Computed values

formula & space group & system & method & remark & formation energy E$_f$ [eV] \\
\hline
orthorhombic MgInBr$_3$ & Pnma & neutral magnesium vacancy (VMg), 40-atom supercell, referenced to the pure elements & LDA & doubtful: it includes the strain energy of another functional's geometry & 3.81 \\